1. monoclinic ZrO₂ in P2₁/c, chlorine-on-oxygen substitution complexed with a fluorine-on-oxygen substitution, charge -1, spin 1/2, on the O site with 3 Zr at a mean 2.09 Å and the O site with 3 Zr at a mean 2.09 Å, about C1 symmetry, nucleus: Zr with 5 O at 2.11 to 2.27 Å, 1 F at 2.35 Å and 1 Cl at 2.41 Å, 4.52 Å from the atom with the most spin: r2SCAN on HSE06 geometries (remark: this charge is never the stable one) net spin on the atom (in its Voronoi cell) -0.002 electrons
2. monoclinic HfO₂, sulfur-on-oxygen substitution complexed with a tungsten-on-hafnium substitution, charge -1, spin 3/2, on the O site with 3 Hf at a mean 2.08 Å, about C1 symmetry, nucleus: Hf with 7 O at 2.05 to 2.31 Å, 3.13 Å from the atom with the most spin: PBEsol on HSE06 geometries net spin on the atom (in its Voronoi cell) 0.014 electrons
3. orthorhombic Si₂N₂O in Cmc2₁, boron-on-silicon substitution complexed with a phosphorus-on-silicon substitution, charge -1, spin 1/2, about C1 symmetry, nucleus: Si with 1 O at 1.63 Å and 3 N at 1.71 to 1.74 Å, 3.16 Å from the atom with the most spin: DD-PBE0 on HSE06 geometries (remark: this charge is never the stable one) net spin on the atom (in its Voronoi cell) 0.020 electrons
4. diamond-cubic Ge in Fd-3m, In on Ge's site next to a vacancy of Ge, at the measured lattice, charge -2, spin 1/2, about C2h symmetry, nucleus: In with 6 Ge at 2.83 to 2.86 Å, part of the defect, 2.85 Å from the atom with the most spin: HSE06 (remark: probably depends on the cell's size; sensitive to the k-mesh) net spin on the atom (in its Voronoi cell) -0.003 electrons, net s spin on the atom (in its PAW sphere) -0.011 electrons, net p spin on the atom (in its PAW sphere) -0.017 electrons, net d spin on the atom (in its PAW sphere) 0.031 electrons